DFT results

Formula	Space group	System	Method	Remark	Result
diamond cubic silicon	Fd3̄m, cubic	ruthenium interstitial, energetically preferred configuration in each charge state	r²SCAN	-	relaxation volume for q = -1, EF at the VBM -0.6 Å^3; defect relaxation volume in charge state -1 at EF = E_CBM 2.2 Å^3; change in formation energy per unit tensile biaxial strain in the (001) plane for charge state -1 with the Fermi level at the valence band maximum 5 meV/%; dE_f/dε (uniaxial stress ∥ [110], tensile ε > 0, q = -1, EF = E_VBM) 2 meV/%
bixbyite In2O3	Ia-3	Ir on In's site, in its lowest form at each charge	DD-r2SCAN	not checked against measurements	relaxation volume for q = +2, EF at the VBM -3.2 Å^3; defect relaxation volume in charge state +2 at EF = E_CBM 8.2 Å^3
A-lanthanum oxide	-	silicon at the lanthanum position adjacent to the oxygen self-interstitial, energetically preferred configuration in each charge state	DD-r2SCAN	the pair may not be bound; not checked against measurements	relaxation volume for q = +1, EF at the VBM 10.3 Å^3; defect relaxation volume in charge state +1 at EF = E_CBM 10.8 Å^3; change in formation energy per unit tensile biaxial strain in the (001) plane for charge state +1 with the Fermi level at the valence band maximum 209 meV/%; lowest slope of formation energy vs. tensile strain among defect orientations, uniaxial stress along [100], charge +1, Fermi level at the valence band maximum -26 meV/%; maximum strain derivative of the defect formation energy over orientations, uniaxial tension along [100], charge state +1, Fermi level at the VBM 74 meV/%
β-gallium oxide	-	gallium self-interstitial, energetically preferred configuration in each charge state	HSE06	not checked against measurements	relaxation volume for q = +1, EF at the VBM 19.6 Å^3; defect relaxation volume in charge state +1 at EF = E_CBM 27.0 Å^3; change in formation energy per unit tensile biaxial strain in the (001) plane for charge state +1 with the Fermi level at the valence band maximum -314 meV/%; dE_f/dε (uniaxial stress ∥ [100], tensile ε > 0, q = +1, EF = E_VBM) -108 meV/%
IGZO	P2/m, monoclinic	rhodium at the gallium position, cation-ordered structure, lowest-energy configuration for each charge state	DD-r2SCAN	not checked against measurements	relaxation volume for q = +2, EF at the VBM 8.2 Å^3; defect relaxation volume in charge state +2 at EF = E_CBM 15.6 Å^3; change in formation energy per unit tensile biaxial strain in the (001) plane for charge state +2 with the Fermi level at the valence band maximum 32 meV/%; dE_f/dε (uniaxial stress ∥ [100], tensile ε > 0, q = +2, EF = E_VBM) -13 meV/%
anatase TiO2	I41/amd	Mg on Ti's site next to a vacancy of O, in its lowest form at each charge	HSE06	not checked against measurements	V_rel (q = 0) 5.0 Å^3; dE_f/dε for biaxial strain in the (001) plane, tension positive, q = 0 -60 meV/%; strain derivative of the defect formation energy for uniaxial stress along [100] (tensile strain positive), charge state 0, minimum over defect orientations -64 meV/%; rate of change of the formation energy with uniaxial-stress tensile strain along [100], q = 0, highest value over orientations 17 meV/%
rutile tin dioxide	-	yttrium at the tin position, energetically preferred configuration in each charge state	HSEsol	not checked against measurements	relaxation volume for q = -1, EF at the VBM 9.9 Å^3; defect relaxation volume in charge state -1 at EF = E_CBM 1.3 Å^3; change in formation energy per unit tensile biaxial strain in the (001) plane for charge state -1 with the Fermi level at the valence band maximum -145 meV/%; dE_f/dε (uniaxial stress ∥ [100], tensile ε > 0, q = -1, EF = E_VBM) -29 meV/%
monoclinic HfO2	P21/c	interstitial Ar, in the lowest form on its migration path	PBEsol	not checked against measurements	V_rel (q = 0) 13.5 Å^3
nickel	Fm3̄m, cubic	migration of the helium interstitial, ferromagnetic, highest transition state on the 3D diffusion path, He with 4 Ni neighbors	RPBE	rough, from a coarse k-mesh	relaxation volume ΔV_rel 8.8 Å^3
Pt	Fm-3m	Mg on Pt's site	PBEsol	this method missed its lab check	relaxation volume ΔV_rel -0.3 Å^3; formation energy sensitivity to equibiaxial tensile strain in the (111) plane, ∂E_form/∂ε 4 meV/%; strain coefficient of the formation energy for uniaxial stress along [100], tension positive 1 meV/%
zinc-blende gallium antimonide	F4̄3m, cubic	hydrogen interstitial, energetically preferred configuration in each charge state	HSE06	not checked against measurements	relaxation volume for q = +1, EF at the VBM 16.0 Å^3; defect relaxation volume in charge state +1 at EF = E_CBM 40.5 Å^3; change in formation energy per unit tensile biaxial strain in the (001) plane for charge state +1 with the Fermi level at the valence band maximum -62 meV/%; lowest slope of formation energy vs. tensile strain among defect orientations, uniaxial stress along [110], charge +1, Fermi level at the valence band maximum -39 meV/%; maximum strain derivative of the defect formation energy over orientations, uniaxial tension along [110], charge state +1, Fermi level at the VBM -21 meV/%
wurtzite gallium nitride	P6₃mc, hexagonal	beryllium interstitial, energetically preferred configuration in each charge state	r²SCAN	not checked against measurements	relaxation volume for q = +2, EF at the VBM 7.6 Å^3; defect relaxation volume in charge state +2 at EF = E_CBM 19.0 Å^3; change in formation energy per unit tensile biaxial strain in the (001) plane for charge state +2 with the Fermi level at the valence band maximum -142 meV/%; dE_f/dε (uniaxial stress ∥ [100], tensile ε > 0, q = +2, EF = E_VBM) -48 meV/%
copper dialuminide	I4/mcm, tetragonal	palladium at the copper position	r²SCAN	-	defect relaxation volume (192-site supercell) 5.0 Å^3; shortest defect–Cu distance 2.49 Å; Bader charge on the Pd point-defect atom -3.12 e
PdAl	P2₁3, cubic	carbon displaced off-center from the palladium lattice site	r²SCAN	-	defect relaxation volume (216-site supercell) -2.9 Å^3; shortest defect–Al distance 2.10 Å; Δr(C), displacement of the defect atom from the site centre 1.08 Å; Bader charge on the C point-defect atom -2.05 e
cubic boron arsenide	F4̄3m, cubic	arsenic-on-boron antisite adjacent to the hydrogen interstitial, energetically preferred configuration in each charge state	HSE06	not checked against measurements	relaxation volume for q = +1, EF at the VBM 20.4 Å^3; defect relaxation volume in charge state +1 at EF = E_CBM 19.4 Å^3; change in formation energy per unit tensile biaxial strain in the (001) plane for charge state +1 with the Fermi level at the valence band maximum -283 meV/%; lowest slope of formation energy vs. tensile strain among defect orientations, uniaxial stress along [110], charge +1, Fermi level at the valence band maximum -154 meV/%; maximum strain derivative of the defect formation energy over orientations, uniaxial tension along [110], charge state +1, Fermi level at the VBM -123 meV/%
α-alumina	R3̄c, rhombohedral	nitrogen interstitial, energetically preferred configuration in each charge state	HSE06	not checked against measurements	V_rel (q = 0) 10.7 Å^3